When Ba2Zn2Ga (C2/m) is calculated with r2SCAN, the Ga-site Vzz is -2.59 ×10²¹ V/m², the asymmetry parameter of the electric field gradient at Ga is 0.57, the unsigned quadrupole coupling constant (QCC) of Ga is 10.7 MHz and the highest Ga NQR frequency is 5.63 MHz.
When C24H20CuN14O6 (P-1) is calculated with r2SCAN+rVV10 shifted to the HSE06 gap, the refractive index at 589 nm at 50° to the c axis is 1.50, the refractive index at 589 nm in a direction 37° from the b axis is 1.91 and the n(589 nm) at 32° from the a axis is 2.07.
When Bi2Si3O9 (P63/m) is calculated with r2SCAN, the band gap Eg neglecting spin-orbit coupling (r2SCAN) is 4.30 eV.
When TlPuO4 (P21/c) is calculated with r2SCAN+U, the Tl-site Vzz is -8.22 ×10²¹ V/m² and the asymmetry parameter of the electric field gradient at Tl is 0.85.
We ran r2SCAN on MgCuAu4Zn2 (R-3m) and found that its Mg-site Vzz is 0.05 ×10²¹ V/m², its asymmetry parameter of the electric field gradient at Mg is 0.00, its unsigned quadrupole coupling constant (QCC) of Mg is 0.244 MHz, its highest Mg NQR frequency is 0.073 MHz, its Zn-site Vzz is 0.27 ×10²¹ V/m² and its asymmetry parameter of the electric field gradient at Zn is 0.00.
When C15H11AgCl3N5O3 (P-1) is calculated with r2SCAN+rVV10, the Pugh ratio (K/G) is 2.81, the longitudinal speed of sound is 3.82 km s⁻¹, the speed of sound (transverse waves) is 1.88 km s⁻¹, the mean sound velocity vm is 2.11 km s⁻¹, the Debye temperature (ΘD) is 281 K and the minimum lattice contribution to the thermal conductivity is 0.85 W/(m·K).
We ran r2SCAN on the 193Ir Mössbauer parameters of TiCoIrIn (F-43m) and found that its Ir Mössbauer shift δ (w.r.t. Ir metal) is 0.50 mm/s.
When Sr2MgWN4 (Pmmn) is calculated with r2SCAN (remark: elastically unstable), the ρ is 5.61 g/cm³.
When Ca2MgPd4As3 (P-4m2) is calculated with r2SCAN, the R(450 nm) is 36 %, the R(550 nm) is 48 %, the R(633 nm) is 50 % and the R(650 nm) is 51 %.
We ran r2SCAN on TiIr2Cu (P4/mmm) and found that its logarithmic derivative of the magnetic moment with respect to volume is 5.09 and its K is 259 GPa.
When Zn2InGa3 (C2/m) is calculated with r2SCAN, the absorptive part of the interband relative permittivity at 3 eV is 13 and the absorptive part of the interband relative permittivity at 5 eV is 2.7.
We ran r2SCAN on Ta5Cr4Rh (P4/mmm) and found that its Ta 5d PDOS at EF (states/eV/Ta atom) is 0.32, its Cr 3d PDOS at EF (states/eV/Cr atom) is 0.71 and its Rh 4d PDOS at EF (states/eV/Rh atom) is 0.42.
We ran r2SCAN on the 193Ir Mössbauer spectrum of SrIr2 (P63/mmc) and found that its mean isomer shift δ with respect to metallic iridium is 1.14 mm/s.
When Ba5Au6 (Cmmm) is calculated with r2SCAN, the V/N is 32.5 A^3/atom.
When beryllium sulphide (BeS) (P-3m1) is calculated with r2SCAN+rVV10, the hole eff. mass (ab plane) is 3.0 m_0 and the hole mass parallel to the c-axis is 0.34 m_0.
When Mo3Fe3C (Fd-3m) is calculated with r2SCAN, the logarithmic derivative of the magnetic moment with respect to volume is 1.15 and the K is 229 GPa.
We ran r2SCAN+rVV10 on Y6RhTe2 (Pnma) and found that its n(Y 4d) per atom summed over filled states is 2.1, its Y 4d-band center vs. EF (occupied states) is -1.69 eV, its n(Rh 4d) per atom summed over filled states is 8.4, its Rh 4d-band center vs. EF (occupied states) is -2.53 eV, its n(Te 5s) per atom summed over filled states is 1.6 and its Te 5s-band center vs. EF (occupied states) is -12.41 eV.
When Hf8Co2Pt (C2/m) is calculated with r2SCAN, the mean imaginary part of the interband dielectric function from 800 to 2500 nm is 40.
We ran r2SCAN on Ti2RhGe2 (C2/m) and found that its formation energy per atom is -0.67 eV/atom.
When CoAuS2 (P2/c) is calculated with r2SCAN, the rigidity modulus is 50.4 GPa, the Young's modulus (Y) is 132 GPa, the Poisson's coefficient ν is 0.31, the ρ is 8.00 g/cm³, the K is 113 GPa and the elastic anisotropy index Aᵁ is 0.84.
When BaPdAu (P-6m2) is calculated with r2SCAN, the first-neighbor distance r(Pd–Au) is 2.69 Å and the first-neighbor distance r(Ba–Pd) is 3.46 Å.
We ran r2SCAN on the 237Np Mössbauer parameters of Li3AgNp2S6 (C2/m) and found that its Np Mössbauer isomer shift with respect to NpAl2 is -2 mm/s.
We ran r2SCAN on MgNbNi4 (F-43m) and found that its volume magnetization μ0M is 0.076 T and its degree of spin polarisation at the Fermi energy is 22 %.
When BaCaAsH (P63mc) is calculated with r2SCAN+rVV10, the electron effective mass in the ab plane is 1.1 m_0 and the me* along c is 1.2 m_0.